| formula | symmetry | case | theory | remark | result |
|---|---|---|---|---|---|
| tetragonal Al2GaP2Sb (1 0 0) surface | #119 | film thickness 8.0 Å | r2SCAN meta-GGA | - | electron affinity (EA) 4.13 eV |
| cubic AlRuCa2O6 | #225 | - | HSE06 hybrid DFT | not the ground state | theoretical density 4.683 g/cc; nearest-neighbor distance averaged over all atoms 2.034 Å; a 7.557 Å; avg. distance from Ca to its 12 NNs 2.672 Å |
| CdZn2O3 | Cc | (010) surface, 15.1 Å film | HISS | - | calculated Eg^dir 2.721 eV |
| WFe2Ni | I-4m2 | (100) surface, 7.2 Å film | SOGGA | - | work function φ 4.71 eV |
| CsCo3O6 | C2/m | - | DFT (PBEsol) | - | incompressibility 72 GPa |
| cubic Zn3Zr | #221 | - | DFT (PBEsol) | - | near-Fermi-level density of states (DOS, window half-width ≈ 0.4 eV) 0.644 states/eV per atom |
| tetragonal H4NI | - | neutral v_H, 48-atom host supercell | HSE06+D3 | - | calculated largest gap near EF 2.833 eV; calculated energy separation between the highest filled and lowest empty states 1.777 eV; M_tot per cell 1 μ_B; largest local spin magnetic moment μ_spin 0.433 μ_B |
| tetragonal Cu4Sc3Y | #123 | Hf_Sc (site 1 of 3), sublattice concentration 1/12 | DFT (PBEsol) | - | energy of substitution 0.37 eV |